Computed values

When antiperovskite SrPt3P is calculated with r2SCAN+rVV10, the magnetic moment per atom is 0.00 μB per atom.
We ran hybrid DFT (HSE06) on KBeB2N3 (space group Cmcm) and found that its magnetic moment per atom is 0.00 μB per atom.
We ran r2SCAN+rVV10 on Na4CaSb2 (space group R-3m) and found that its magnetic moment per atom is 0.00 μB per atom.
We ran r2SCAN+rVV10 on Hf3ZrHg5 (space group I4mm) (remark: the magnetic order is undecided) and found that its magnetic moment per atom is 0.18 μB per atom.
When In2TeSe2 (space group P3m1) is calculated with DFT (r2SCAN), the magnetic moment per atom is 0.00 μB per atom.
We ran DFT (r2SCAN) on Re2BeAlSi2 (space group P4mm) (remark: the magnetic order is undecided) and found that its magnetic moment per atom is 0.08 μB per atom.
We ran DFT (r2SCAN) on TlUVO6 (space group P21/c) and found that its magnetic moment per atom is 0.00 μB per atom.
We ran DFT-PBEsol on rubidium metaarsenite (RbAsO2) (space group I-4) and found that its magnetic moment per atom is 0.00 μB per atom.